According to rev-vdW-DF2, atomic F adsorbed on Ru(0001) precovered with 9.8 NH per nm² (1.02 nm² cell) (remark: the layer rearranges into a higher form than its reference, and a lower one may exist) has a shortest adsorbate-to-substrate F–Ru bond distance of 2.02 Å. At the ωB97M-V//ωB97X-D3(BJ) level, the gas-phase electron-impact dissociative ionization e + InCl(NH₂) → In(NH₂)⁺ + Cl + 2e (remark: not checked against measurements) shows a thermochemical threshold at 0 K of 10.18 eV. According to r2SCAN+rVV10, a surface Ge atom (bonded to 3 Ge, and to C of the adsorbate; 0.4 Å below the adsorbate-free surface's top heavy atom) beside reacted AlMe3 (split into C2H6Al (on Ge) and CH3 (on Ge)) on p(2×2) asymmetric-dimer reconstruction of clean Ge(100) (surface coverage 0.78 nm⁻²) (remark: other products may be lower) has a length of the shortest germanium–germanium bond of 2.46 Å, a max. Ge-Ge bond distance of 2.51 Å and an interatomic distance of the Ge-C bond (substrate to adsorbate) of 1.97 Å. At the r2SCAN level, Al₅Ni₂Zr [I4/mmm] (remark: not checked against measurements) shows an open-sheet share of the Fermi surface area of 85 % and a closed hole pocket share of the Fermi surface area of 13 %. According to r2SCAN-D4//ωB97X-D3(BJ), the gas-phase dissociative electron attachment e⁻ + GeCl3(OSiMe3) → GeCl3 + OSiMe3⁻ (remark: not checked against measurements) has a thermochemical threshold at 0 K of 1.37 eV. According to r2SCAN+rVV10 on rescaled rev-vdW-DF2 geometries, subsurface interstitial P under the Al-terminated γ-TiAl(110) surface (indices of the four-atom cell, 1.5 P atoms/nm², most stable site 2.15 to 5 Å deep) (remark: the same calculation in rev-vdW-DF2 missed its lab check on pure metals; the slab may have a lower magnetic state; metastable, as a structure with a displaced host atom lies over 1 eV lower) has a solution energy of phosphorus with respect to gaseous PH₃ less 3/2 H₂ (exothermic negative) of 1.12 eV and an energy relative to adsorbed P of 2.57 eV. According to ωB97M-V//r2SCAN+rVV10, TiI₄(ads) on freestanding ML-MoS₂ (molecular adsorption, coverage 0.72 nm⁻²) (remark: not checked against measurements) has a binding energy to the surface (negative if bound) of -0.70 eV. At the transition-state theory on optB88-vdW//r2SCAN+rVV10 level, the reaction [C4H9S]* + MoCl5 → Cl* + [C4H9S]MoCl4* at a full inhibitor layer of butanethiol (bound by BuSH → C4H9S* + ½ H2; 5.6 per nm²) on clean TiN(100) (in-plane cell area 1.78 nm², pressure of the gas 10 Pa) (remark: not checked against measurements; from a constrained structure, not a true saddle; in the adsorbed product the ligand only bridges to the surface; other bonds change too; the reference layer relaxed to a lower form; the top may be a constrained point on the way into the layer; with estimated vibrations) shows a log kb (base 10, backward reaction, s⁻¹) at 400 °C of 7.7. At the r2SCAN-D4//ωB97X-D3(BJ) level, the Si(CH₃)₃(OCH₃)···Si(O)(OSiH₃)₃ reactant complex on the gas-phase pathway to Si(CH₂)(CH₃)₂(OCH₃) + Si(OH)(OSiH₃)₃ (doublet; second reactant: a molecular model of a non-bridging oxygen, which is an Si-O radical; surface modeled: silica) (remark: not checked against measurements) shows an enthalpy minus the summed enthalpies of the isolated reactants, all at 298 K of -47.3 kJ mol⁻¹. At the r2SCAN+rVV10 level, H2S adsorbed on bare Cu2O(111) (coverage 0.81 per nm², intact) (remark: distant slab atoms move, so it may depend on the cell's size; the surface is metastable, as it has a lower form) shows a distortion energy of the surface on adsorption of 0.37 eV, an E(adsorbate in adsorbed geometry) − E(relaxed free adsorbate) of 0.01 eV, an interaction term of the adsorption energy, with adsorbate and surface in their deformed geometries of -1.65 eV, a nonlocal dispersion contribution to the adsorption energy of -0.16 eV, a ΔZPE of adsorption of 0.08 eV and a highest adsorbate harmonic frequency of 2595 cm-1. According to r2SCAN ΔSCF on r2SCAN+rVV10 geometries, a C atom (bonded to 3 H and N; one of 4 alike) of intact adsorbed SiMe2(NMe2)2 on hydroxylated monoclinic ZrO2(-111), with 4.5 bridging OH per nm² (coverage 0.75 per nm²) (remark: its lab check passed, but had no case like this; a bond of the surface opens) has a binding energy Eb of the carbon 1s level with respect to the vacuum level of the surface without adsorbates (calibrated to one measured line) of 290.43 eV. According to scalar-relativistic LDA, a free pair of neutral potassium and cadmium atoms (lowest-energy electronic solution found, vs. two non-interacting atoms) (remark: not checked against measurements) has an interatomic potential at 0.6 Å of 945.6 eV, an interatomic potential at 0.7 Å of 552.4 eV, an interatomic potential at 0.8 Å of 330.0 eV, an interatomic potential at 0.9 Å of 206.4 eV, an interatomic potential at 1 Å of 134.6 eV and an interatomic potential at 1.1 Å of 90.27 eV.